Calculated properties

* hydroxylated (101) face of α-cristobalite SiO2 with 4.9 OH nm⁻² present as single silanols, band of the torsion of CH3 bonded to C (one mode per cell) at the reacting site after the step O-H* + Si(nPr)Cl3 → O-Si(nPr)Cl2* + HCl, 1.6 nm² per periodic cell: r2SCAN+rVV10 (remark: not checked against measurements; the product may have lower forms; less sure, as it couples to atoms that were held) IR band intensity per simulation cell (electric field along the surface normal) 0.1 km/mol
* Ge dangling bond (backed by three O) with added O near the interface of GeO2 on Ge(001), within non-crystalline GeO2, 3.6 Å from interface no. 2: TASK (remark: one site in one model; shallow levels aren't counted; a lower structure may be missing; the passivant also bonds to other atoms; its rebonding leaves an atom further out short of a bond) energetically favored charge state with EF at the VBM of germanium 0.00 e, stable defect charge at the n-type limit of the Ge gap (EF = E_CBM) -1 e
* aqueous complex formation ([Cr(C2H3O2)(H2O)5]^2+ + C2H3O2^- = [Cr(C2H3O2)2(H2O)4]^+ + H2O), ligand, in any protonation state: acetate: ωB97M-V/SMD//B3LYP-D4 with 12 explicit outer waters (remark: this method missed its lab check; the method's mean absolute error on like measurements is 2.5 log units) log stability constant (log₁₀ K) at 25 °C 3.5, ΔG° of reaction at 25 °C -19.8 kJ/mol
* gaseous NOI, name: iodooxonitrogen: G0W0@ωB97X-D3(BJ)//ωB97X-D3(BJ) (remark: not checked against measurements) binding energy of occupied level 7 counted down from the HOMO, degenerate levels counted once 21.1 eV, binding energy of occupied level 8 counted down from the HOMO, degenerate levels counted once 23.3 eV, binding energy of occupied level 9 counted down from the HOMO, degenerate levels counted once 38.8 eV
* an O vacancy with added 2 H near the interface of amorphous HfO2 on amorphous Al2O3, 0.1 Å into the amorphous Al2O3 from interface 1: r2SCAN meta-GGA (remark: one site in one model; a lower structure may be missing; the passivant doesn't stay bonded at the defect; includes a wider rearrangement of the stack; not checked against measurements) binding energy against dissociation into 2 free H atoms (positive = bound), at EF = EV of amorphous HfO2 9.18 eV, E_bind(2 H) referenced to free atoms, positive for binding, at EF = midgap of a-HfO2 4.74 eV
* aq. reaction producing Si(OH)(GeH3)2(ONH2) + GeH4 from NH2OH + Si(OH)(GeH3)3, non-ionized species at 1 mol·L⁻¹ in pure water, solvent not modeled explicitly: DLPNO-CCSD(T)/CBS//B3LYP-D4 plus ωB97M-V/SMD solvation (remark: checked against only a few measurements) ΔrG(25 °C) -72.7 kJ/mol
* non-crystalline In2O3, In atom (bonded to 5 O; 3.81 Å from the defect) at an O vacancy (charge +2; the missing O was bonded to 4 In; nearest metals In at 2.4 Å, In at 2.4 Å, In at 2.4 Å, In at 2.5 Å and In at 3.1 Å): LAK on r2SCAN geometries (remark: such values missed their lab check, which had only other elements; a learned potential made the glass) ¹¹⁵In NQCC (C_Q) 196 MHz
* oxygen-assisted abstraction Ir(CH2CHCH2)3* + O* → Ir(CH2CHCH2)2(CH2CCH2)* + OH* on Ir(111) precovered with 7.4 O per nm², slab cell with a surface area of 1.61 nm²: rev-vdW-DF2 (remark: the barrier may be too low, as DFT didn't follow the whole path) d(C–H) at the transition state for the bond being cleaved 1.39 angstrom, hydrogen-oxygen distance in the activated complex (bond being formed) 1.35 angstrom, magnitude of the TS imaginary frequency with the slab atoms held fixed 1256 cm-1, net charge on the adsorbate at the saddle point (Bader partitioning) -0.09 e, ZPE correction to Ea,fwd -0.17 eV
* monoclinic HfO2(-111) hydroxylated to 2.3 terminal OH/nm² and 2.3 bridging OH/nm², reaction O-H* + NbF5 → O-NbF4* + HF (first ligand exchange), A_cell = 1.31 nm²: transition-state theory on RPBE//r2SCAN+rVV10 (remark: r2SCAN+rVV10 missed its lab check on barriers; other bonds change too) log10 surface reaction rate constant (s⁻¹, from the adsorbed state, 100 °C) 2.8, log10 surface reaction rate constant (s⁻¹, from the adsorbed state, 200 °C) 4.9, log10 surface reaction rate constant (s⁻¹, from the adsorbed state, 300 °C) 6.3, log10 surface reaction rate constant (s⁻¹, from the adsorbed state, 400 °C) 7.2
* extra In atom in amorphous SiOₓ with x = 1.75, charge state q = +1, lowest-energy site per supercell, averaged over supercells: r2SCAN meta-GGA (remark: this method missed its lab check; the glass is a bond-switching model) NN distance around In 2.81 angstrom
* adsorbate-free Al (111) facet, N atom (bonded to 2 C and Hf, and to Al of the surface; one of 2 alike) of intact adsorbed Hf(NEtMe)4, surface coverage 0.69 nm⁻²: r2SCAN ΔSCF on r2SCAN+rVV10 geometries (remark: its lab check passed, but had no case like this) BE(N 1s) relative to the Fermi edge with single-line experimental calibration 398.70 eV
* adsorbed HCHO on Ru(0001) with preadsorbed CO at 9.8 per nm², slab cell with a surface area of 1.02 nm²: rev-vdW-DF2 (remark: this method missed its lab check on clean surfaces) chemisorption or physisorption energy (negative if bound) -1.13 eV, coverage-induced change in adsorption energy from the clean surface (positive if weaker) 0.26 eV
* C segregant at the N-terminated Ir(111)/TiN(111) coincidence interface, one solute atom per 1.02 nm², with TiN strained 0.8% and 0.8% to fit a 16:13 surface-cell match at 13.9° rotation: RPBE (remark: the same calculation in r2SCAN missed its lab check; an idealized interface, with no sites tried inside the TiN) Rice-Wang change in work of separation per solute atom, solute on the Ir fracture surface (negative if embrittling) -0.34 eV
* elementary step SiF4* + * → SiF3* + F* on Pt(111): rev-vdW-DF2 (remark: this method missed its lab check) intrinsic activation energy of the surface step, from the adsorbed reactant 1.13 eV, transition-state energy relative to the gas-phase reactant 0.91 eV
* loss of one H atom from adsorbed CH3CCHCCH3 to the Co/Si-terminated CoSi2(110) surface, leaving CH3CCHCCH2* and H*: r2SCAN+rVV10//rev-vdW-DF2 (remark: not checked against measurements) reaction energy E_rxn, non-interacting separate adsorbates 0.29 eV
* glassy GeSe, one Ar atom, at one cell's bottleneck, in a ring of 10 Ge and 6 Se atoms, centred 2.32 Å from the nearest atom of the undisturbed glass, closest contact Ar to Se 2.97 Å: r2SCAN on r2SCAN+rVV10 geometries (remark: not checked against measurements; a learned potential made the glass; the top is approximate, as no saddle converged) activation energy of permeability (peak of the lowest-barrier path across the glass, gas-phase reference) 1.25 eV, percolation barrier for diffusion through the glass, measured from the deepest site 1.27 eV
* transition state of the gas-phase abstraction Rh(EtCp)(cod) + H → Rh(cyclo[C(CH2CH2)CHCHCHCH])(cod) + H2, doublet path; cod: 1,5-cyclooctadiene: ωB97X-D3(BJ) magnitude of the imaginary wavenumber 1358 cm-1, sum of Hirshfeld charges on the atoms of the first reactant 0.04 e, excess of spin-up over spin-down electrons on the first reactant's atoms 0.61
* germanium (100) surface (2×1) whose dimers each carry one hydrogen atom and one OH group, with all the groups on the same side of the row, C atom (in C2H5Zn; bonded to 2 H, C and Zn) of the adsorbed product of the step O-H* + ZnEt2 → O-ZnEt* + C2H6, surface coverage 0.78 nm⁻²: PBEsol ΔSCF on r2SCAN+rVV10 geometries (remark: not checked against measurements; the product may have lower forms) CLS of C 1s relative to C bonded to 2 H, C and Zn in diethylzinc vapour -1.04 eV
* the gas-phase protolysis Nb(NH2)2F3 + NH3 → Nb(NH2)3F2 + HF: collision-limit rate theory on PBE0-D3(BJ)//ωB97X-D3(BJ) (remark: the same calculation in ωB97M-V missed its lab check on rates; no saddle was found, and the real rate may be far lower; a second search found a slower path, over a saddle) log10 of the upper-bound bimolecular rate constant in cm³/(molecule·s) at 100 °C (high-pressure limit) -21.4, log10 of the upper-bound bimolecular rate constant in cm³/(molecule·s) at 200 °C (high-pressure limit) -18.9, log10 of the upper-bound bimolecular rate constant in cm³/(molecule·s) at 300 °C (high-pressure limit) -17.2, log10 of the upper-bound bimolecular rate constant in cm³/(molecule·s) at 400 °C (high-pressure limit) -16.0
* CH3I on Al/Cu-terminated θ-CuAl2(101): r2SCAN+rVV10//rev-vdW-DF2 (remark: the same calculation in rev-vdW-DF2 missed its lab check on binding energies) harmonic ΔG_ads at 200 °C, 10 Pa 0.65 eV, harmonic ΔG_ads at 300 °C, 10 Pa 0.86 eV, harmonic ΔG_ads at 400 °C, 10 Pa 1.06 eV
* Ge (Fd-3m) substitutionally doped with 1.4×10²¹ cm⁻³ Mg (3.12 at.%), host at its undoped r2SCAN lattice constants, with an ordered array of neutral impurities: r2SCAN meta-GGA mean stress-free linear lattice strain 0.433 %, dopant-induced linear strain normalized to dopant density 3.17 Å^3
* O vacancy with one H inside, in amorphous InLaO (cation ratio In:La = 5:1): HISS (remark: a learned potential made the glass; not checked against measurements) standard deviation among sites of the energy per H to fill the vacancy from gaseous H2, empty vacancy at q = 0, filled vacancy at q = +1, Fermi level at the conduction band edge 0.37 eV, standard deviation among sites of the energy per H to fill the vacancy from gaseous H2, empty vacancy at q = +2, filled vacancy at q = +1, Fermi level at the conduction band edge 0.16 eV
* aqueous reaction GeF3-OSi(OH)3 + F⁻ (Ge–O cleavage, Ge silicate cluster model), associative alternative to the lowest reaction path identified, at 1 M etchant with 3 more explicit waters: LC-ωPBE-D3(BJ)/SMD//B3LYP-D4 (remark: this method missed its lab check; rough, as a constrained structure stands in for a saddle) Gibbs energy of activation at 25 °C taken as the largest increase from the reactants or any preceding minimum 38.3 kJ/mol
* ZrO2 (No. 14), tensile loading ∥ [010], lateral and shear stresses relaxed, baddeleyite structure, a < b < c, monoclinic angle β = 99°: RPBE tensile stress (true) at 6.9% extension 13.5 GPa